2H-WS2, interstitial chlorine atom by r2SCAN+rVV10 → distance from the Cl atom to its nearest neighbour, S (charge +1) 1.91 Å, distance from the Cl atom to its nearest neighbour, S (charge -1) 2.61 Å